Calculated properties

- GeAs2Te4 (R-3m), tellurium on the arsenic site: a hydrogen-like model (on r2SCAN+rVV10's band mass) (remark: a hydrogen-like estimate) depth of the defect donor level below the conduction band edge (DD-RSH-CAM functional) 0.00 eV, deepest defect level from the nearest band edge (DD-RSH-CAM) 0.00 eV
- 3C-SiC (F-43m), interstitial Mg: a hydrogen-like model (on r2SCAN's band mass) (remark: a hydrogen-like estimate) depth of the defect donor level below the conduction band edge (DD-RSH-CAM functional) 0.04 eV, deepest defect level from the nearest band edge (DD-RSH-CAM) 0.17 eV
- AlTaO4 (aluminum orthotantalate) (C2/m), zirconium on the tantalum site: the study of a defect in DD-RSH-CAM (with r2SCAN's lattice and size correction) depth of the defect donor level below the conduction band edge (DD-RSH-CAM functional) 6.25 eV, DD-RSH-CAM acceptor transition level of the defect relative to the valence band maximum 2.73 eV, deepest defect level from the nearest band edge (DD-RSH-CAM) 2.73 eV
- beta-gallium monosulfide (P6_3/mmc), palladium interstitial defect: the study of a defect in DD-RSH-CAM (with r2SCAN+rVV10's lattice and size correction) depth of the defect donor level below the conduction band edge (DD-RSH-CAM functional) 2.08 eV, deepest defect level from the nearest band edge (DD-RSH-CAM) 0.68 eV
- Te6O11Cl2 (Cmcm), chlorine vacancy: the study of a defect in DD-RSH-CAM (with r2SCAN+rVV10's lattice and size correction) depth of the defect donor level below the conduction band edge (DD-RSH-CAM functional) 1.31 eV, DD-RSH-CAM acceptor transition level of the defect relative to the valence band maximum 3.66 eV, deepest defect level from the nearest band edge (DD-RSH-CAM) 1.31 eV
- GaAlP2 (P-4m2), copper interstitial defect: a hydrogen-like model (on r2SCAN's band mass) (remark: a hydrogen-like estimate) depth of the defect donor level below the conduction band edge (DD-RSH-CAM functional) 0.07 eV, deepest defect level from the nearest band edge (DD-RSH-CAM) 0.07 eV
- Ge2SeS (P21/m), interstitial Si: the study of a defect in DD-RSH-CAM (on r2SCAN+rVV10's structures) depth of the defect donor level below the conduction band edge (DD-RSH-CAM functional) 0.83 eV, DD-RSH-CAM acceptor transition level of the defect relative to the valence band maximum 0.67 eV, deepest defect level from the nearest band edge (DD-RSH-CAM) 0.73 eV
- Mg2C (Fm-3m), Si on Mg's site: a hydrogen-like model (on r2SCAN's band mass) (remark: a hydrogen-like estimate) depth of the defect donor level below the conduction band edge (DD-RSH-CAM functional) 0.02 eV, deepest defect level from the nearest band edge (DD-RSH-CAM) 0.07 eV
- 2H-stannic sulfide (P-3m1), fluorine interstitial defect: the study of a defect in DD-RSH-CAM (with r2SCAN+rVV10's lattice and size correction) depth of the defect donor level below the conduction band edge (DD-RSH-CAM functional) 0.49 eV, DD-RSH-CAM acceptor transition level of the defect relative to the valence band maximum 2.29 eV, deepest defect level from the nearest band edge (DD-RSH-CAM) 1.11 eV
- Cd3BeTe4 (P-43m), fluorine interstitial defect: the study of a defect in DD-RSH-CAM (with r2SCAN+rVV10's lattice and size correction) depth of the defect donor level below the conduction band edge (DD-RSH-CAM functional) 2.36 eV, DD-RSH-CAM acceptor transition level of the defect relative to the valence band maximum 1.35 eV, deepest defect level from the nearest band edge (DD-RSH-CAM) 1.05 eV
- cinnabar-type mercury(II) telluride, cadmium interstitial defect: the study of a defect in DD-RSH-CAM (with r2SCAN+rVV10's lattice and size correction) depth of the defect donor level below the conduction band edge (DD-RSH-CAM functional) 0.03 eV, deepest defect level from the nearest band edge (DD-RSH-CAM) 0.03 eV
- beta-trisilicon tetranitride, aluminum on the silicon site: the study of a defect in DD-RSH-CAM (with r2SCAN's lattice and size correction) depth of the defect donor level below the conduction band edge (DD-RSH-CAM functional) 6.64 eV, DD-RSH-CAM acceptor transition level of the defect relative to the valence band maximum 1.41 eV, deepest defect level from the nearest band edge (DD-RSH-CAM) 1.41 eV
- BiIn2Se4I (Pnma), interstitial Ca: the study of a defect in DD-RSH-CAM (with r2SCAN+rVV10's lattice and size correction) depth of the defect donor level below the conduction band edge (DD-RSH-CAM functional) 0.20 eV, deepest defect level from the nearest band edge (DD-RSH-CAM) 0.20 eV
- Se2O5 (diselenium pentoxide) (P2_1/c), arsenic on the selenium site: the study of a defect in DD-RSH-CAM (with r2SCAN+rVV10's lattice and size correction) depth of the defect donor level below the conduction band edge (DD-RSH-CAM functional) 6.34 eV, DD-RSH-CAM acceptor transition level of the defect relative to the valence band maximum 2.32 eV, deepest defect level from the nearest band edge (DD-RSH-CAM) 2.32 eV
- tetragonal silicon(IV) sulfide (I-42d), aluminum on the silicon site: the study of a defect in DD-RSH-CAM (with r2SCAN's lattice and size correction) depth of the defect donor level below the conduction band edge (DD-RSH-CAM functional) 3.83 eV, DD-RSH-CAM acceptor transition level of the defect relative to the valence band maximum 1.17 eV, deepest defect level from the nearest band edge (DD-RSH-CAM) 1.17 eV
- Ga8As7P (F-43m), Ga on As's site: the study of a defect in DD-RSH-CAM (with r2SCAN's lattice and size correction) depth of the defect donor level below the conduction band edge (DD-RSH-CAM functional) 1.34 eV, DD-RSH-CAM acceptor transition level of the defect relative to the valence band maximum 0.72 eV, deepest defect level from the nearest band edge (DD-RSH-CAM) 0.72 eV
- SnBrCl (Pnma), palladium interstitial defect: the study of a defect in DD-RSH-CAM (with r2SCAN+rVV10's lattice and size correction) depth of the defect donor level below the conduction band edge (DD-RSH-CAM functional) 1.97 eV, DD-RSH-CAM acceptor transition level of the defect relative to the valence band maximum 2.97 eV, deepest defect level from the nearest band edge (DD-RSH-CAM) 1.96 eV
- tetragonal LaVO4 (I41/amd), O on V's site: the study of a defect in DD-RSH-CAM (with r2SCAN's lattice and size correction) depth of the defect donor level below the conduction band edge (DD-RSH-CAM functional) 4.67 eV, DD-RSH-CAM acceptor transition level of the defect relative to the valence band maximum 3.99 eV, deepest defect level from the nearest band edge (DD-RSH-CAM) 2.47 eV
- Li4TaNb3O12 (R3), vanadium on the tantalum site: the study of a defect in DD-RSH-CAM (with r2SCAN's lattice and size correction) depth of the defect donor level below the conduction band edge (DD-RSH-CAM functional) 4.11 eV
- Hg2ZnS3 (Cmc2_1), cadmium on the zinc site: the study of a defect in DD-RSH-CAM (with r2SCAN's lattice and size correction) depth of the defect donor level below the conduction band edge (DD-RSH-CAM functional) 1.54 eV, deepest defect level from the nearest band edge (DD-RSH-CAM) 0.07 eV
- AgInS2 (silver indium disulfide) (Pna2_1), beryllium interstitial defect: the study of a defect in DD-RSH-CAM (with r2SCAN's lattice and size correction) depth of the defect donor level below the conduction band edge (DD-RSH-CAM functional) 0.29 eV, deepest defect level from the nearest band edge (DD-RSH-CAM) 0.29 eV
- SnGe2O6 (C2/c), interstitial O: the study of a defect in DD-RSH-CAM (with r2SCAN's lattice and size correction) depth of the defect donor level below the conduction band edge (DD-RSH-CAM functional) 3.34 eV, DD-RSH-CAM acceptor transition level of the defect relative to the valence band maximum 4.79 eV, deepest defect level from the nearest band edge (DD-RSH-CAM) 3.32 eV
- CsSrCl3 (Pnma), Rb on Cs's site: the study of a defect in DD-RSH-CAM (with r2SCAN+rVV10's lattice and size correction) depth of the defect donor level below the conduction band edge (DD-RSH-CAM functional) 7.18 eV, deepest defect level from the nearest band edge (DD-RSH-CAM) 1.89 eV